DFT results

KTl2TiCl6 (space group P-1) / r2SCAN+U+rVV10 / hole effective mass at 6° from [101]: 2.1 mₑ / hole effective mass at 5° from [10−1]: 6.7 mₑ
HfFeSb (space group F-43m), Mössbauer hyperfine parameters of 121Sb / r²SCAN / Sb Mössbauer isomer shift with respect to InSb: 2.95 mm/s / quadrupolar coupling constant at the Sb nucleus: 0.00 mm/s